{"formula": "Na₄NiTeO₆", "sg": "P1̄", "xc": "r2SCAN+U", "Te rms displacement from equilibrium along a, ⟨u_a²⟩^(1/2), at 298 K [Å]": 0.056, "rms vibrational amplitude of Te in the b direction at 298 K [Å]": 0.061, "root mean square atomic displacement (Te, ∥ c, 298 K) [Å]": 0.057, "O rms displacement from equilibrium along a, ⟨u_a²⟩^(1/2), at 298 K [Å]": 0.076, "rms vibrational amplitude of O in the b direction at 298 K [Å]": 0.079, "root mean square atomic displacement (O, ∥ c, 298 K) [Å]": 0.077}
{"formula": "SrBr₂", "sg": "Pnma", "xc": "r2SCAN+rVV10", "remark": "without LO-TO splitting", "top zone-centre optical mode [cm^-1]": 159}